Computed values

| Compound | Symmetry | Theory | Result |
|---|---|---|---|
| BaAg2Te2O8 | P1 | r2SCAN meta-GGA | net moment 0.0 μB per atom |
| Nb33B6N14 (0001) | P321 | DFT (PBEsol) | surface energy 2.9 J/m² |